Crystal, Space group, System, Theory, Remark, Result
cuprite (cuprous oxide), -, Ti at an interstitial site (Ti_i), hybrid DFT (HSE06), a lower state may be missing; this method missed its lab check on levels, emission bandwidth at 300 K for electron capture by a center of charge +3 0.45 eV
LiSnS2, R-3m, r2SCAN structure, PBEsol + Boltzmann transport with a constant mean free path, not checked against measurements; the lattice has imaginary phonons at 295 K in one or more functionals, "three-axis average of the transverse orbital MR at a field-mean free path product of 100 T nm 0.25 %; three-axis average of the transverse orbital MR at a field-mean free path product of 1000 T nm 17 %; longitudinal orbital MR (three-axis average, field × mean free path = 100 T nm) 0.19 %; longitudinal orbital MR (three-axis average, field × mean free path = 1000 T nm) 13 %"
amorphous InGaZnO4, -, "O atom (bonded to 2 In and 1 Zn; 3.34 Å from the defect) at an O vacancy holding two H (charge 0; as one H on metal and a hydroxyl; the missing O was bonded to 3 In; nearest metals In at 2.0 Å, In at 2.1 Å, In at 2.3 Å, Zn at 3.0 Å and Zn at 3.2 Å)", DFT (r2SCAN), such values missed their lab check; a learned potential made the glass; it may ionize in a larger cell; includes a lasting rearrangement of the glass, ¹⁷O C_Q 3.33 MHz; quadrupolar asymmetry parameter ηQ 0.36
[TiO(C3H2O4)(OH)2]2- (solvent: water), -, "distorted square pyramidal, singlet, ligand bound by 2 carboxyl O; ligand, in any protonation state: malonate", ωB97M-V/SMD//B3LYP-D4 with no outer waters, -, Ti partial atomic charge (IAO) 1.38 e; intrinsic atomic orbital charge on the malonate ligand -1.48 e; mean IAO fragment charge per hydroxido ligand -0.54 e; IAO partial charge on the oxo oxygen -0.82 e; charge of the most positive hydrogen atom in the intrinsic atomic orbital basis 0.381 e
"bare, unpassivated (110) NiAl", -, "F atom (bonded to Ti) of intact adsorbed TiF4, surface coverage 1.08 nm⁻²", r2SCAN+rVV10, -, length of the F–Ti bond 1.77 angstrom; vertical offset Δz from the highest non-H atom of the pre-adsorption surface 2.9 angstrom
"Ru(0001)-p(2×2)-O (θ = 1/4, hcp sites)", -, "C atom (bonded to 3 H and N; one of 2 alike) of intact adsorbed SiH3(NMe2), surface coverage 0.99 nm⁻²", r2SCAN on r2SCAN+rVV10 geometries, "at best metastable, as a reacted form is lower", "net Bader charge of the carbon atom in the ground state 0.24 e; final-state partial charge on C from Bader analysis, including the charge of the core hole -0.83 e; extra electrons in the adsorbate's Bader volumes with the core hole relative to the ground state (overestimate of charge transfer) 0.34"
atomic oxygen adsorbed on iridium (211) with oxygen preadsorbed at 7.7 atoms/nm², -, A = 1.82 nm², rev-vdW-DF2, this method missed its lab check on clean surfaces, reaction energy of formation from gaseous H2O and gaseous H2 1.07 eV
amorphous HfO2 surface bearing 6.7 OH groups per nm², -, "reaction O-H* + HfCp2Me2 → O-Hf(C5H5)2Me* + CH4 (HfCp2Me2 = bis(cyclopentadienyl)dimethylhafnium) at a full inhibitor layer of acetylacetone (enol) (bound by Hacac + OH* → C5H7O2* + H2O; 3.3 per nm²), supercell area of 1.19 nm²", r2SCAN+rVV10, "not checked against measurements; a spectator ligand has slipped on or left its metal; a surface atom is drawn up, over an unknown barrier; one patch of a glass that a learned potential made", "reaction energy to the adsorbed products, relative to the separated reactants 0.20 eV"
one Ni adatom on pristine θ-TaN(0001) with Ta termination, -, "adsorption only, no surface reaction", RPBE, the same calculation in r2SCAN+rVV10 missed its lab check, "atomic binding energy to the surface, referenced to the atom in vacuum (positive if bound) 4.56 eV"
transition state of the first step of aqueous silicon–nitrogen bond cleavage by H2PO4⁻ in the silicon nitride model compound Si(NH2)3–N(SiH3)2, -, "3 further explicit waters, etchant at 1 mol/L, associative path; at this point: Si-O forms", ωB97M-V/SMD//B3LYP-D4, -, Si-N WBO (bond to leaving group) 0.76; IAO-derived charge of the silicon center 1.71 e; IAO atomic charge on the departing N atom -1.31 e; Wiberg bond index of the forming Si–O bond 0.22
amorphous In-Ga-Zn oxide (In:Ga:Zn = 1:3:6), -, "Zn atom (bonded to 5 O; 2.40 Å from the defect) at interstitial H (charge -1; as a hydroxyl; nearest metals Zn at 2.4 Å, Zn at 2.4 Å, Zn at 2.6 Å, Zn at 2.7 Å and In at 2.7 Å)", LAK on r2SCAN geometries, "such values missed their lab check; a learned potential made the glass; it may ionize in a larger cell; metals trap two of the electrons, and in HSE06 such forms are almost never as stable as charge +1", C_Q(⁶⁷Zn) 21.6 MHz
amorphous In-Ga-Zn oxide (In:Ga:Zn = 1:2:1), -, "In atom (neighbours O at 2.07, 2.08, 2.36, 2.39 and 2.39 Å; nearest metal Ga at 3.05 Å; 2.01 Å from the defect) at an O vacancy (charge +1; the missing O was bonded to 1 In and 2 Ga; nearest metals Ga at 1.7 Å, In at 2.0 Å, Ga at 2.4 Å, Zn at 2.7 Å and Ga at 3.6 Å)", LAK on r2SCAN geometries, not checked against measurements; a learned potential made the glass; the isotropic part lacks core polarization; this form is never the stable one in HSE06, A_iso(¹¹⁵In) 1097 MHz; smallest-magnitude eigenvalue of the In-115 hyperfine matrix 1045 MHz; second-strongest principal hyperfine coupling to the indium-115 nucleus 1049 MHz; A_max(¹¹⁵In) (hyperfine principal value of largest magnitude) 1198 MHz
amorphous Al2O3 surface bearing 7.2 OH groups per nm², -, "Mo(CO)6 adsorbed on a full inhibitor layer of butanoic acid (bound by nPrCOOH + OH* → C4H7O2* + H2O; 4.5 per nm²), supercell area of 1.11 nm²", r2SCAN+rVV10, one patch of a glass that a learned potential made; the slab has a lower form, minimum interatomic distance between C of the adsorbed molecule and H of the inhibitor layer 2.66 angstrom; vertical distance of the precursor's Mo above the undisturbed layer's highest heavy atom 1.9 angstrom; Bader charge of the adsorbate -0.02 e
the reaction SiCl4* → SiCl3* + Cl* on W(110), -, -, rev-vdW-DF2, this method missed its lab check; the saddle is mainly another motion than the bond's breaking, activation barrier relative to the adsorbed reactant 0.07 eV; TS energy vs. gas-phase reactant -0.52 eV
single Ag adatom on bare wurtzite ZnO(10-10), -, "adsorption only, no surface reaction", rev-vdW-DF2, the same calculation in r2SCAN+rVV10 missed its lab check, "atomic binding energy to the surface, referenced to the atom in vacuum (positive if bound) 1.15 eV"
gas-phase reaction TiCl3(Me-amd) → TiCl2(Me-amd) + Cl, -, "Me-amd: N,N'-dimethylacetamidinato", r2SCAN-D4//PBE0-D3(BJ), -, reaction enthalpy for bond cleavage at 298 K 358.7 kJ mol⁻¹
As-doped wurtzite Al0.75Sc0.25N (2.08% anion substitution), -, "unstressed single-domain crystal, disorder represented by a single Al36Sc12N47As quasirandom cell", hybrid DFT (HSE06), the same calculation in r2SCAN+rVV10 missed its lab check, "d33 piezoelectric coefficient 13.6 pm/V; d31 piezoelectric coefficient -5.0 pm/V; d15 piezoelectric coefficient -2.4 pm/V; d33,f piezo coefficient of a clamped thin film (c-axis direction) 8.66 pm/V"
"aqueous SiH-Ge at a corner of a ten-atom cage cut from silicon and capped with H, as on a (111) face, with Si elsewhere", -, "reactant, before attack at the bond written as a dash", ωB97M-V/SMD//B3LYP-D4, -, Si-Ge WBO (bond to leaving group) 0.99; IAO-derived charge of the silicon center 0.07 e; IAO atomic charge on the departing Ge atom 0.10 e; E_HOMO -9.347 eV; E_LUMO (possibly a diffuse state) 0.428 eV
amorphous Ga2O3 (a-Ga2O3), -, "Ga atom (bonded to 4 O; 2.96 Å from the defect) at an O vacancy (charge 0; the missing O was bonded to 3 Ga; nearest metals Ga at 1.6 Å, Ga at 1.6 Å, Ga at 3.0 Å, Ga at 3.1 Å and Ga at 3.8 Å)", LAK on r2SCAN geometries, such values missed their lab check; a learned potential made the glass, C_Q(⁷¹Ga) 28.7 MHz
gaseous Ru(CO), -, name: carbonylruthenium, ωB97M-V without VV10//ωB97X-D3(BJ), -, dipole moment 3.98 D
amorphous Si2N2O, -, "reaction Si-O + H2 → Si-H + H-O of one molecule with one Si-O bond, at one 1.63 Å bond picked for a low transition state, with the attacked Si bonded to 3 O and 1 N, and the leaving O to 2 Si at an angle of 120° to the bond", PBE0-D3(BJ) on r2SCAN+rVV10 geometries, a learned potential made the glass; the attacked bond doesn't fully break, computed Eg(Γ) at the transition state 6.01 eV; computed zone-centre energy gap of the cell at the product geometry 6.02 eV
"decomposition SiH2Cl2* → SiH2Cl* + Cl* over Ni-terminated δ-Ni2Si(100), indexed with b < a < c", -, -, optB88-vdW//rev-vdW-DF2, not checked against measurements, energy of reaction with all species adsorbed separately -0.45 eV
aqueous cleavage of the Si-Cl bond of Si(OSiH3)3-Cl (a cluster model of SiO2 with leftover Cl) by HF, -, "reactants plus 3 explicit H2O, etchant conc. 1 M, direct non-adduct route", B3LYP-D4/C-PCM, this method missed its lab check, G(top) − G(bottom) at 25 °C for the two points that set the ωB97M-V barrier 64.1 kJ mol⁻¹
"dangling bond on a Si atom back-bonded to three Si atoms, with O added, near the interface between HfO2 and Si(001)", -, "distance from interface 1 0.6 Å, within Si, upper (001) face adjoining HfO2", DFT (r2SCAN), "one site in one model; the site was built around H, so may be tight; a lower structure may be missing; the passivant also bonds to other atoms; not checked against measurements", "oxygen binding energy (positive when bound, relative to the free atom) for a charge-conserving reaction at q = -1 6.61 eV; O binding energy with respect to the isolated atom, Fermi energy at the valence-band edge of Si (positive if binding is favourable) 5.98 eV; BE relative to gas-phase atomic O (EF = (EC + EV)/2 of Si, positive = favorable binding) 6.36 eV; dissociation energy to release a free O atom with the Fermi level at the CBM of Si (positive if bound) 6.61 eV"